compound  space group  system  method  remark  result  experimental value
orthorhombic Ba$_2$SrAg  Pnma, #62  -  MS-PBEl  -  mean density of states in a window of roughly ±0.4 eV centred on E$_F$ 1.188 states/eV per atom  -
B2 CoFe  Pm$\bar{3}$m, #221  gold on the iron site, 1 in 16  MACE-MPA-0 (machine-learned potential)  -  energy of substitution 1.12 eV  -
tetragonal Ta$_5$W$_4$Zn  P4/mmm, #123  -  PBEsol  -  bulk modulus 239 GPa  -
Ga3Al2N3P2  R3m  -  HSE06  -  computed VBM–CBM gap 0.00 eV  -
tetragonal KRbCa$_2$As$_2$  P4mm, #99  -  AM05  -  electron effective mass 0.22 m_0  -
tetragonal Zr$_5$Ni$_4$Al  P4/m, #83  niobium on the zirconium site (4-fold site), 1 in 15  HSE06  -  mean density of states in a window of roughly ±0.4 eV centred on E$_F$ 0.481 states/eV per atom  -
orthorhombic HgZnTe$_2$  Pna2$_1$, #33  neutral zinc antisite on the mercury site, 32-atom cell, from the pure elements  PBEsol  -  defect formation enthalpy ΔH$_f$ -0.45 eV  -
InPbClI2  Cmcm  -  r2SCAN+rVV10  -  a-axis lattice constant 4.587 Å; lattice parameter b 14.89 Å; c-axis length 10.76 Å; density 5.521 g/cm3; avg. NN distance r$_{NN}$ 3.079 Å; average interlayer distance d 7.448 Å  -
orthorhombic K$_2$Ni$_3$S$_4$(010) slab  Fddd, #70  5.0 Å film  EV93  -  computed VBM–CBM gap 0.16 eV  -
orthorhombic germanium(IV) sulfide  Fdd2, #43  iridium on the germanium site (site 1 of 2), 8.33% Ir  HSE06  -  computed maximum gap around the Fermi energy 1.494 eV; computed E$_{gap}$ (HOMO-LUMO) 1.494 eV; total magnetization of the cell 1 Bohr magnetons; highest spin magnetic moment among all atomic sites 0.418 Bohr magnetons  undoped GeS2 (phase not stated): band gap 3.4 eV
Hf5Ir3  P63/mcm  Zr substituting for Hf (8-fold site), 1 in 20  HSE06  -  mean density of states in a window of roughly ±0.4 eV centred on E$_F$ 0.696 states/eV per atom  -
monoclinic Al$_5$P$_4$As  Cm, #8  neutral fluorine at an interstitial site, 50-atom cell, from the pure elements  vdW-DF2  doubtful: it includes the strain energy of another functional's geometry  defect formation enthalpy ΔH$_f$ -2.14 eV  -